DFT results

When BaZn (Pm-3m) is calculated with PET-OMat-S (machine-learned potential), the average volume per atom is 35.1 A^3/atom.
When SnGe (F-43m) (-1.6% biaxial strain in the (001) plane) is calculated with DFT (PBEsol), the N(E) within ~0.2 eV of EF is 0.043 states/eV per atom, the Voigt–Reuss–Hill shear modulus is 31.14 GPa, the VRH Young's modulus is 79.16 GPa, the E_strained − E_unstrained is 4.397 meV per atom, the average in-plane stress (σxx + σyy)/2 (tensile > 0) is -1.480 GPa and the νH is 0.271.